Zn2SnO4 [P4122], Sc on Zn's site, on the 4a site with 6 O neighbours at a mean 2.13 Å / HSE / distance from the Sc atom to its nearest neighbour, O (charge +1) 2.04 Å / displacement of the Sc atom from the lattice site (charge +1) 0.01 Å
Mg-Zr co-doped h-BN-like AlN (8.33% Mg, 8.33% Zr of cation sites), constrained to be planar, εxx = εyy = -1% referred to the wurtzite phase's (0001) plane, one SQS realization, Al₄₀Mg₄Zr₄N₄₈ / r²SCAN+rVV10 / volume per cation site 19.46 Å³ / c/a ratio 1.449 / mean in-plane stress (positive if tensile) -35.3 GPa
the aqueous cleavage of the Si-P bond of SiF3-PH2 (a cluster model of phosphorus-doped silicon) by HF2⁻, 3 further explicit waters, etchant at 1 mol/L, an alternative to the lowest path found, associative path / LC-ωPBE-D3(BJ)/SMD//B3LYP-D4 (remark: this method missed its lab check; rough, as a constrained structure stands in for a saddle) / Gibbs energy barrier at 25 °C (largest rise from the reactants or any minimum reached first) 38.7 kJ/mol
gas-phase reaction Ru(cyclo[CHCHCHCHN])(EtCp) + Si(OH)3(Si(OH)3) → Ru(cyclo[CHCHCHCHN])(Si(OH)3) + Si(OH)3(cyclo[C(CH2CH3)CHCHCHCH]), second reactant: a molecular model of an oxygen vacancy, which is an Si-Si bond; surface modeled: silica / ωB97X-D3(BJ) / transition-state entropy at 298 K and 1 bar (relative to the separated reactants, singlet path, step 2 of 2) -231.3 J/(mol K) / zero-point contribution to the transition-state enthalpy (relative to the separated reactants, singlet path, step 2 of 2) 5.3 kJ/mol
the reaction SiClCH3* → SiCH3* + Cl* on Si-terminated HfSi(210) (axes b < c < a) / harmonic transition-state theory on optB88-vdW//rev-vdW-DF2 (remark: the same calculation in rev-vdW-DF2 missed its lab check on barriers; the saddle has no imaginary mode on a rigid slab) / log10 of the forward rate constant in s⁻¹ (200 °C) 12.1 / log10 of the forward rate constant in s⁻¹ (300 °C) 12.2 / log10 of the forward rate constant in s⁻¹ (400 °C) 12.3 / log10 of the backward rate constant in s⁻¹ (300 °C, per site at unit coverages) 12.3
CoCp2 adsorbed on bare Pd(111), molecular adsorption, coverage 0.95 nm⁻² / r²SCAN+rVV10 (remark: partly dissociated, with a bond stretched by over 18%) / net Bader charge on the adsorbate 0.23 e / work function change on adsorption -1.24 eV / magnitude of the adsorbate's Hirshfeld spin moment 2.09 μB
fluorinated monoclinic HfO2(001), with 7.6 bridging F per nm², C atom (bonded to 3 H and C) of intact adsorbed acetic acid, coverage 0.95 per nm² / HSE06 ΔSCF on r²SCAN+rVV10 geometries (remark: its lab check passed, but had no case like this; one of several forms of this termination; the surface is metastable, as it has a lower form) / core-level C 1s binding energy (from the vacuum level of the adsorbate-free surface, calibrated to one measured line) 291.61 eV
a C vacancy near the interface of SiO2 on 4H-SiC(1-100), 3.7 Å into the 4H-SiC from interface 1, at a site bonded to 4 Si / TASK (remark: one site in one model; the same calculation in HSE06 missed its lab check) / transition level above valence band of 4H-SiC (+2/+1) 1.01 eV / transition level above valence band of 4H-SiC (+1/0) 1.31 eV / transition level above valence band of 4H-SiC (0/-1) 2.51 eV / transition level above valence band of 4H-SiC (-1/-2) 2.48 eV
zinc blende GaAs, B substituting for Ga neighboring a vacant Ga site, charge -1, spin 1, about Cs symmetry, nucleus: Ga with 4 As at 2.44 to 2.50 Å, 4.32 Å from the atom with the most spin, mean of 2 alike / HSE / net spin on the atom (in its Voronoi cell) 0.009 electrons / net s spin on the atom (in its PAW sphere) -0.002 electrons / net p spin on the atom (in its PAW sphere) 0.001 electrons / net d spin on the atom (in its PAW sphere) 0.005 electrons
H2O adsorbed on Ni-terminated δ-Ni2Si(100) (axes b < a < c) precovered with 15.3 Si per nm², 1.05 nm² cell / r²SCAN+rVV10//rev-vdW-DF2 (remark: the same calculation in rev-vdW-DF2 missed its lab check on clean surfaces) / adsorption energy (negative if bound) -0.56 eV / change in adsorption energy from the clean surface (positive if weaker) 0.25 eV
amorphous In-Ga-Zn oxide (In:Ga:Zn = 3:1:1), In atom (bonded to 6 O; 2.91 Å from the defect) (the higher in shift of 2 such) at interstitial H (charge +1; as a hydroxyl; nearest metals Ga at 2.4 Å, In at 2.6 Å, Ga at 2.6 Å, In at 2.9 Å and In at 2.9 Å) / r²SCAN (remark: not checked against measurements; a learned potential made the glass; without the cell's charged background, about 0.2 eV higher per unit of positive charge; with the core hole its sign may differ) / initial-state In 1s binding-energy shift (relative to its element's mean in the defect-free film) 0.02 eV / initial-state In 1s binding-energy shift (relative to the same atom without the defect) 0.06 eV
amorphous In-Zn-O with In:Zn = 1:1, O atom (bonded to 2 In and 3 Zn at 2.14 to 2.35 Å), quenched structure 5, no defects / r²SCAN with semicore states (remark: such values missed their lab check; a learned potential made the glass) / quadrupole coupling C_Q of ¹⁷O 1.78 MHz
cleavage of the Ti–O bond by aqueous HF₂⁻ in the Ti(OH)F₂-OTi(OH)₃ cluster model of TiO₂, 3 additional explicit waters, etchant concentration 1 mol/L, via initial coordination of the entering group to the metal / ωB97M-V/SMD//B3LYP-D4 (remark: this method missed its lab check; the change with temperature is unreliable; the metal has fewer neighbors than in many solids, so may react far more easily than its film; the metal may hold too few waters; ωB97M-V's barriers on metals are below measured ones; forms with a further bridge, which can be much lower, were left out) / Gibbs energy barrier at 80 °C (largest rise from the reactants or any minimum reached first) 67.3 kJ/mol / log10 of the Eyring rate per bond in s⁻¹ (80 °C, 1 mol/L of etchant) 2.9
α-Al₂O₃, Cl substituting for O neighboring Ge substituting for Al, q = -2 / r²SCAN / Bader charge of Al (one atom 3.2 Å from the defect's centre) 2.50 e / Bader charge of Al (one atom 3.6 Å from the defect's centre) 2.41 e / Bader charge of O (mean over 2 atoms 3.6 Å from the defect's centre) -1.67 e / Bader charge of O (one atom 3.8 Å from the defect's centre) -1.68 e / Bader charge of O (one atom 4.1 Å from the defect's centre) -1.69 e / Bader charge of O (one atom 5.0 Å from the defect's centre) -1.67 e
Hf₀.₅Zr₀.₅O₂/SiO₂/(001) Si heterostructure, O atom (bonded to 1 Hf at 1.93 Å and 1 Zr at 1.99 Å with an angle of 102°; 2.4 Å from the defect's centre; 0.2 Å into the amorphous SiO2 from the SiO2/Hf0.5Zr0.5O2 interface nearest the channel's lower face) at interstitial H (charge -1; 2.2 Å into the amorphous SiO2 from the SiO2/Hf0.5Zr0.5O2 interface nearest the channel's lower face) in a stack / r²SCAN ΔSCF on HSE06 geometries (remark: atoms' shifts narrowly missed their lab check; one small model of the interface) / core-level O 1s binding-energy shift (relative to the same atom without the defect) -2.12 eV
rhombohedral LaAlO3 [R-3c], F on O's site next to Sr on La's site, in its lowest form at each charge / DD-r²SCAN (remark: rough, as the host's stress is far from linear; the supercell may bias an open shell's anisotropy; depends on the cell's size; not checked against measurements) / lowest principal value of the elastic dipole (positive if it expands the crystal) (charge +1, Fermi level at the valence band top) -7.3 eV / middle principal value of the elastic dipole (positive if it expands the crystal) (charge +1, Fermi level at the valence band top) 2.6 eV / highest principal value of the elastic dipole (positive if it expands the crystal) (charge +1, Fermi level at the valence band top) 10.4 eV
pristine Cu(111) surface, reaction Co(C5H5)(CO)* → Co(C5H5)* + CO* (further dissociation; following CoCp(CO)2 → Co(C5H5)(CO)* + CO*; the grafted Co is bonded to three Cu of the surface), 0.88 nm² supercell / r²SCAN+rVV10 / Co-C distance at the transition state (a bond that the reaction breaks) 2.55 Å / lower bound on the transition state's imaginary frequency 213 cm-1
(11-20) facet of α-AlF₃, reaction Al* + 3 F* + 3 HI(g) → Al vacancy + AlI3(g) + 3 HF(g) at a top Al atom (originally bonded to 5 F), 1.39 nm² supercell / r²SCAN+rVV10 (remark: this method missed its lab check on which materials etch) / overall reaction energy per atom removed 5.24 eV
CH₃NC(CH₃)NCH₂* → CH₃NC(CH₃)NCH* + H* on the Al-terminated NiAl(100) surface / harmonic transition-state theory on optB88-vdW//rev-vdW-DF2 (remark: the same calculation in rev-vdW-DF2 missed its lab check on barriers) / log10 of the forward rate constant in s⁻¹ (200 °C) 3.4 / log10 of the forward rate constant in s⁻¹ (300 °C) 5.0 / log10 of the forward rate constant in s⁻¹ (400 °C) 6.1 / log10 of the backward rate constant in s⁻¹ (300 °C, per site at unit coverages) 6.3 / log10 of the reaction probability per collision from the gas (300 °C) 0.0
first transition state for cleavage of the In–P bond in the InP cluster model In(OH)₂(H₂O)-PH₂ by OH⁻ in aqueous solution, 2 further explicit waters, etchant at 1 mol/L, hydrolysis; at this point: In-P breaks / ωB97M-V/SMD//B3LYP-D4 / In-P Wiberg bond order (bond to the leaving group) 0.18 / intrinsic atomic orbital charge on the central In 1.51 e / intrinsic atomic orbital charge on the leaving P -0.65 e
the reaction CCHC* → CHC* + C* on Rh(111) precovered with 6.0 N per nm², 1.01 nm² cell / harmonic transition-state theory on r²SCAN+rVV10//rev-vdW-DF2 (remark: the same calculation in rev-vdW-DF2 missed its lab check on clean surfaces' barriers; the layer has a lower arrangement that the search missed; the slab's lower magnetic state isn't used) / log10 of the forward rate constant in s⁻¹ (200 °C) -2.7 / log10 of the forward rate constant in s⁻¹ (300 °C) 0.2 / log10 of the forward rate constant in s⁻¹ (400 °C) 2.2 / log10 of the backward rate constant in s⁻¹ (300 °C, per site at unit coverages) 4.7
gaseous CoCp(CO)(OH2), name: aqua(carbonyl)(cyclopentadienyl)cobalt / binary-encounter-Bethe (BEB) theory on G0W0 levels//ωB97X-D3(BJ) (remark: not checked against measurements; a ground state's spin is unsure) / total electron-impact ionization cross section at 8 eV 0.220 Å² / total electron-impact ionization cross section at 10 eV 1.04 Å² / total electron-impact ionization cross section at 12 eV 1.97 Å² / total electron-impact ionization cross section at 15 eV 3.87 Å² / total electron-impact ionization cross section at 20 eV 7.96 Å² / total electron-impact ionization cross section at 30 eV 14.4 Å²
thermal ALD of TiSi2 on Si/Ti-terminated C54-TiSi2(131) (axes a < b < c) from TiBr4, then Si3H8, doses: 10 Pa for 2 s then 100 Pa for 10 s, with 5 s purges / a mean-field microkinetic model on rev-vdW-DF2 (worse than guessing on published processes) (remark: this model missed its lab check; some by-products' volatility is assumed; no growth of TiSi2; that may be false, as this functional puts deposition too far uphill) / net Si growth per cycle (100 °C) 0.00 atoms/nm² / net Ti growth per cycle (100 °C) 0.00 atoms/nm² / net Si growth per cycle (200 °C) 0.00 atoms/nm² / net Ti growth per cycle (200 °C) 0.00 atoms/nm² / net Si growth per cycle (300 °C) 0.00 atoms/nm² / net Ti growth per cycle (300 °C) 0.00 atoms/nm²
a shorted capacitor of polar (Pca21) Hf0.5Zr0.5O2 (001) between Mo(110) electrodes, 8 cation planes thick, ordered alloy, bcc Mo strained to fit the film, abrupt single-domain model, polarization counted from cubic fluorite, polarized from bottom to top, with one added H atom between cation planes 2 and 3 from the bottom, one per 79 Å², neutral cell, planes counted from the interface that the polarization points away from / r²SCAN+rVV10 (remark: not checked against measurements) / defect-induced band shift relative to the Fermi level in cation plane 7 -0.05 eV / defect-induced band shift relative to the Fermi level in cation plane 8 -0.01 eV